## Cs$_{4}$Zn$_{2}$SnGeTe$_{8}$ in P$\bar{1}$
r2SCAN+rVV10 results
lattice thermal conductivity along a at 300 K by the Boltzmann equation in r2SCAN: 0.30 W/(m K)
lattice thermal conductivity along b at 300 K by the Boltzmann equation in r2SCAN: 0.31 W/(m K)
lattice thermal conductivity along c at 300 K by the Boltzmann equation in r2SCAN: 0.21 W/(m K)
free path beyond which half of the heat is carried at 300 K by the Boltzmann equation in r2SCAN: 9.6 nm
mean lattice thermal conductivity with one isotope of each element at 300 K by the Boltzmann equation in r2SCAN: 0.28 W/(m K)
share of the heat-carrying phonons' scattering that is by four-phonon collisions at 300 K by the Boltzmann equation in r2SCAN: 18.2 %

## As$_{2}$S$_{3}$ in Pna2$_{1}$, window: 150 450
HSE06+D3 results
remark: relaxed again to a c axis 8% shorter than its try's
strongest Raman line between 150 and 450 cm⁻¹ in HSE06: 374 cm⁻¹
scattering efficiency of the strongest Raman line between 150 and 450 cm⁻¹ in HSE06: 1843.3 10⁻⁹ per cm and steradian
scattering efficiency of all the Raman lines between 150 and 450 cm⁻¹, longitudinal ones aside, in HSE06: 8371.5 10⁻⁹ per cm and steradian
share of the strongest Raman line between 150 and 450 cm⁻¹ in the spectrum's area, in HSE06: 20 %
highest vibration at Γ, without the longitudinal shift, in HSE06: 408 cm⁻¹